Crystal; Space group; System; Functional; Result
face-centered cubic Ir; -; biaxially strained by -3% in the (001) plane; optB86b-vdW; "basal-plane ρλ 3.783 10⁻¹⁶ Ω m²; ρ × λ parallel to the c axis 3.267 10⁻¹⁶ Ω m²; strain energy 59.57 meV atom⁻¹; mean in-plane normal stress in the tension-positive convention -23.12 GPa"
tetragonal AlCoRhHf; P4mm, tetragonal; -; DFT (PBEsol); "basal-plane ρλ 10.73 10⁻¹⁶ Ω m²; ρ × λ parallel to the c axis 30.17 10⁻¹⁶ Ω m²; Hill-averaged Poisson ratio 0.351; polycrystalline longitudinal sound velocity 5.064 km s⁻¹; transverse wave speed c_T in a polycrystalline solid 2.428 km s⁻¹; Debye temperature from elastic constants 335.2 K"
hexagonal close-packed Li; -; ε_[0001] = -3%, uniaxial; DFT (PBE); "basal-plane ρλ 9.822 10⁻¹⁶ Ω m²; ρ × λ parallel to the c axis 9.181 10⁻¹⁶ Ω m²"
hexagonal Ga2V; P6/mmm, hexagonal; -; r2SCAN meta-GGA; "basal-plane ρλ 16.59 10⁻¹⁶ Ω m²; ρ × λ parallel to the c axis 9.445 10⁻¹⁶ Ω m²"
tetragonal Al2RhTa; P4/mmm, tetragonal; lattice fixed to that of TaRhCo2; r2SCAN meta-GGA; "basal-plane ρλ 8.404 10⁻¹⁶ Ω m²; ρ × λ parallel to the c axis 15.28 10⁻¹⁶ Ω m²"
Nb2VCN2; I4mm; -; DFT (PBEsol); "basal-plane ρλ 4.731 10⁻¹⁶ Ω m²; ρ × λ parallel to the c axis 7.890 10⁻¹⁶ Ω m²; Hill-averaged Poisson ratio 0.282; polycrystalline longitudinal sound velocity 8.398 km s⁻¹; transverse wave speed c_T in a polycrystalline solid 4.627 km s⁻¹; Debye temperature from elastic constants 710.3 K"
cubic TaC; -; biaxially strained by +1.6% in the (001) plane, cell otherwise fixed; DFT-LDA; "basal-plane ρλ 7.028 10⁻¹⁶ Ω m²; ρ × λ parallel to the c axis 7.026 10⁻¹⁶ Ω m²; strain energy 15.00 meV atom⁻¹; mean in-plane normal stress in the tension-positive convention 13.48 GPa"
B2 CoAl; Pm-3m; -0.8% biaxial strain in the (001) plane; DFT (PBE); "basal-plane ρλ 18.72 10⁻¹⁶ Ω m²; ρ × λ parallel to the c axis 15.03 10⁻¹⁶ Ω m²; strain energy 1.440 meV atom⁻¹; mean in-plane normal stress in the tension-positive convention -2.220 GPa"